DFT results

Compound  Space group  Method  Enthalpy of mixing ΔH_mix from the C2/m end members Si3GeO8 and Hf3GeO8 [meV/atom]  Hole effective mass (harmonic mean over directions) [mₑ]
Hf2SiGeO8  P-1, No. 2  PBEsol  62.86  1.980